Calculated properties

Q: What does rev-vdW-DF2//r2SCAN+rVV10 give for the reaction O-H* + MgCp2 → O-Mg(C5H5)* + CpH (first ligand exchange) on hydroxylated m-HfO2(001) with 7.6 bridging OH groups per nm² (1.06 nm² supercell) (remark: r2SCAN+rVV10 missed its lab check on barriers; a higher saddle may lie on the way)?
A: The activation energy with respect to the adsorbed reactant is 0.25 eV, the energy of the transition state above the separated reactants is -0.68 eV and the reverse reaction barrier relative to the adsorbed product state is 0.78 eV.

Q: What does DFT (r2SCAN) give for a Zn atom (with a share of the trapped electrons; neighbours O at 1.97, 2.08 and 2.19 Å; nearest metal Ga at 2.56 Å; 1.3 Å from the defect) at an O vacancy (charge 0; the missing O was bonded to 1 Ga and 2 Zn; nearest metals Zn at 1.3 Å, Ga at 1.6 Å, Ga at 2.8 Å, Zn at 2.9 Å and Zn at 3.4 Å) in amorphous In-Ga-Zn-O (In:Ga:Zn = 1:3:6) (remark: such values missed their lab check; a learned potential made the glass)?
A: The ⁶⁷Zn C_Q is -21.7 MHz and the asymmetry ηQ of the quadrupole coupling tensor is 0.61.

Q: What does DD-PBE0 on HSE06 geometries give for Ca on Al's site in alpha-Al2O3 [R-3c] (charge +2, spin 3/2, about C3 symmetry, nucleus: Ca with 6 O at 2.16 to 2.27 Å, part of the defect, 4.12 Å from the atom with the most spin) (remark: the ground state is unsure)?
A: The ⁴³Ca quadrupolar coupling constant CQ is -1.36 MHz and the integrated spin magnetization in the atom's Voronoi volume is 0.040 electrons.

Q: What does hybrid DFT (HSE06) give for V_Ge near the interface of SiO2 on a strain-relaxed Si0.25Ge0.75(001) substrate (at a depth of 2.1 Å in the Si0.25Ge0.75 from interface 2, with 2 Ge + 2 Si as nearest neighbors) (remark: one site in one model)?
A: The total spin moment in charge state 0 is 0.00 μB and the shortest Si–Ge separation across the vacancy, charge state 0 is 2.51 Å.